DFT results

At the SCAN+rVV10 level, Nb5Mn3 in #123 shows a density of states within about 0.2 eV of the Fermi level of 0.472 states/eV per atom.